According to r2SCAN, Cu substituting for Si at the Σ19 (331)[1-10] symmetric tilt grain boundary in diamond-cubic Si (substituting for Si 2.2 Å from the boundary plane, charge 0, one solute atom per 0.97 nm²) (remark: not checked against measurements) has a solute segregation energy, referenced to a substitutional site in bulk Si (negative values favour segregation) of -0.28 eV.